When solid Mo(C5H4tBu)2(Se2) (molecular crystal, space group P21/c, 4 formula units per primitive cell) is calculated with rev-vdW-DF2, the mean r(Mo–Se) is 2.623 Å, the mean r(Mo–C) is 2.325 Å, the intermolecular d_min(Se···H) is 2.70 Å, the intermolecular d_min(C···H) is 2.76 Å and the closest intermolecular H···H contact is 2.27 Å.